Task: estimate the HSE06 result for lithium vanadium telluride (LiVTe₂) (No. 194) (biaxial ε∥ = +2%, (0001) plane).
Answer: calculated smallest direct gap 0.463 eV, energy relative to the unstrained cell 6.419 meV/atom and mean in-plane stress, positive in tension 2.398 GPa

Task: estimate the SOGGA11 result for Rh₂GeSb (No. 26).
Answer: volume 17.3 Å³/atom

Task: estimate the LDA result for zirconium platinum germanide (Zr₄PtGe) (No. 97).
Answer: volume 19.1 Å³/atom

Task: estimate the PBEsol result for BaPbBO₃Br (No. 143).
Answer: calculated band gap 3.95 eV

Task: estimate the PET-MAD-S 1.6 (machine-learned potential) result for rubidium lithium indium bromide (RbLi₂InBr₆) (No. 148).
Answer: bulk modulus 14 GPa

Q: What does PBEsol+DMFT give for Ru₂ZnAl₃ intermetallic (No. 65)?
A: The largest lasting moment of a d shell in the paramagnet is 0.065 μB, the largest instantaneous moment of a d shell is 1.364 μB and the mass enhancement of the quasiparticles is 1.101.

Q: What does HSE06 give for potassium gold oxide (KAuO₂) (No. 63) (biaxial ε∥ = -1.5%, (001) plane)?
A: The calculated band gap is 3.22 eV.

Task: estimate the PBEsol result for Ni₆Au₃Zn₂Cu intermetallic (No. 12).
Answer: density of states within about 0.4 eV of the Fermi level 1.098 states/eV per atom, spin polarisation near the Fermi level -29.47 %, shear modulus (Hill average) 63.70 GPa, Young's modulus (Hill average) 171.9 GPa, highest zone-centre vibration of the computed cell 249.5 cm⁻¹ and largest spin moment on one atom 0.336 μB

Q: What does r2SCAN+D3(BJ) give for HfSnSe₂Te₂ (No. 6)?
A: The lowest optical phonon at the zone centre (negative if imaginary) is 50.56 cm⁻¹.

Task: estimate the PBEsol result for CsRbLi2Hg2Se4 (Cmm2).
Answer: bulk modulus 19 GPa

Q: What does r2SCAN+rVV10 give for ZrNiAuAl intermetallic (No. 164)?
A: The density of states within about 0.2 eV of the Fermi level is 0.456 states/eV per atom.

Task: estimate the PET-OMat-S+D3(BJ) (machine-learned potential) result for Al4Sb3As (P-43m).
Answer: volume 27.4 Å³/atom